DFT results

Co2NbMg, (110) film, thickness ~9 Å, Ir replacing the outermost Co atoms / HSE06 hybrid DFT / density of states within about 0.2 eV of the Fermi level 0.278 states/eV per atom
VMg2Br6 (space group #12) / HSE06+D3(BJ) / net magnetic moment 0.33 μB/atom
Ru2Cl5I (space group #38), neutral vacancy on the ruthenium sublattice (V_Ru), 32-atom host supercell / optB86b-vdW / density of states within about 0.4 eV of the Fermi level 0.853 states/eV per atom
AuSrSbSe3(010) (space group #11), 4.0 Å thin film / HISS (remark: doubtful: it includes the strain energy of another functional's geometry) / surface energy 0.25 J/m2